Simulation summary

Q: What does PBEsol on rescaled r²SCAN geometries give for a freestanding [0001]-oriented nanowire, 0.81 nm in diameter, of Al₃Pt₂ [P3̄m1, #164] (17 atoms per unit cell, composition Al₁₀Pt₇) (remark: not checked against measurements)?
A: The excess energy over the bulk crystal (0 K, surplus atoms referred to Pt metal) is 0.843 eV/atom and the excess energy per nominal surface area (0 K, surplus atoms referred to Pt metal) is 1.73 J/m².

Task: estimate the RPBE on rescaled r²SCAN geometries result for a freestanding [110]-oriented nanowire, 1.18 nm in diameter, of Al₃Os₂ [I4/mmm, #139] (35 atoms per unit cell, composition Al₂₁Os₁₄) (remark: not checked against measurements; partly reconstructed from the ideal cut).
Answer: excess energy over the bulk crystal (0 K) 0.642 eV/atom and excess energy per nominal surface area (0 K) 2.16 J/m²

Task: estimate the PBEsol on rescaled r²SCAN geometries result for a freestanding [110]-oriented nanowire, 1.58 nm in diameter, of NbP (niobium monophosphide) [I4₁md, #109] (58 atoms per unit cell, composition Nb₂₉P₂₉) (remark: not checked against measurements; partly reconstructed from the ideal cut).
Answer: excess energy over the bulk crystal (0 K) 0.611 eV/atom and excess energy per nominal surface area (0 K) 2.45 J/m²

Task: estimate the PBEsol on rescaled r²SCAN geometries result for a free-standing 3 nm thick (10-10) film of Pd2Al3 [P-3m1] (25 atomic layers, both faces Al-terminated) (remark: not checked against measurements).
Answer: excess energy over the bulk crystal (0 K, surplus atoms referred to Al metal) 0.098 eV/atom and excess energy per nominal surface area (0 K, surplus atoms referred to Al metal) 1.49 J/m²

Task: estimate the PBEsol on rescaled r²SCAN geometries result for a freestanding [100]-oriented nanowire, 0.56 nm in diameter, of TiAl (titanium monoaluminide) [P4/mmm, #123] (indices of the four-atom cell, 6 atoms per repeat, Al₃Ti₃) (remark: not checked against measurements).
Answer: excess energy over the bulk crystal (0 K) 1.698 eV/atom and excess energy per nominal surface area (0 K) 2.38 J/m²

Q: What does r²SCAN give for a freestanding [100]-oriented nanowire, 0.43 nm in diameter, of TaN (tantalum(III) nitride) [Fm3̄m, #225] (6 atoms per unit cell, composition Ta₃N₃) (remark: not checked against measurements)?
A: The excess energy over the bulk crystal (0 K) is 1.255 eV/atom and the excess energy per nominal surface area (0 K) is 2.03 J/m².

Task: estimate the r²SCAN result for a freestanding 0.7 nm (0001) film of Ti (titanium) [P6₃/mmc, #194] (3-layer slab) (remark: not checked against measurements; magnetic here, unlike the bulk, perhaps spuriously).
Answer: excess energy over the bulk crystal (0 K) 0.631 eV/atom and excess energy per nominal surface area (0 K) 2.03 J/m²

Task: estimate the r²SCAN result for a freestanding 0.61 nm (110) film of AlMo₃ [Pm3̄n, #223] (7-atomic-layer slab, Mo-terminated on both sides, unrelaxed spacing of 0.87 Å to the subsurface Al layer) (remark: not checked against measurements; magnetic here, unlike the bulk, perhaps spuriously).
Answer: excess energy over the bulk crystal (0 K, surplus atoms referred to Al metal) 0.842 eV/atom and excess energy per nominal surface area (0 K, surplus atoms referred to Al metal) 2.73 J/m²